According to HSE06 on r2SCAN geometries, an O atom (bonded to 2 Ga and 1 Zn; 3.34 Å from the defect) at interstitial H (charge -1; as a hydroxyl; nearest metals Ga at 2.3 Å, Ga at 2.4 Å, Ga at 2.6 Å, Zn at 2.7 Å and Ga at 3.1 Å) in amorphous oxide of Ga and Zn in the atomic ratio 5:1 (remark: such values missed their lab check; a learned potential made the glass; metals trap two of the electrons) has a nuclear quadrupole coupling constant C_Q of ¹⁷O of 6.15 MHz.